Computed values

DFT-HSE06 gives the Y_Hf-Cu_i associate in monoclinic hafnium oxide (charge -1, spin 1/2, about C1 symmetry, nucleus: O with 1 Cu at 1.97 Å and 3 Hf at 2.12 to 2.16 Å, 1.97 Å from the atom with the most spin) (remark: this charge is never the stable one) a net p-electron spin within the atom's projector augmented-wave sphere of 0.055 electrons.